r2SCAN+rVV10 run on GdRu2 (P63/mmc) finished: Gd spin magnetic moment m_s = 7.17 μ_B, Ru spin magnetic moment m_s = 0.61 μ_B